| Formula | Symmetry | Case | Method | Remark | A_iso(¹³⁹La) [MHz] | b(¹³⁹La) (A∥ = a_iso + 2b) [MHz] |
|---|---|---|---|---|---|---|
| hexagonal lanthanum(III) oxide | No. 164 | N substitutional on O paired with a Ge substitutional on La, charge +1, spin 1/2, on the O site with 4 La at a mean 2.39 Å, about C1 symmetry, nucleus: La with 6 O at 2.33 to 2.64 Å and 1 N at 3.26 Å, 3.26 Å from the atom with the most spin | PBEsol on HSE06 geometries | this charge is never the stable one; the isotropic part lacks core polarization | -6.85 | 0.69 |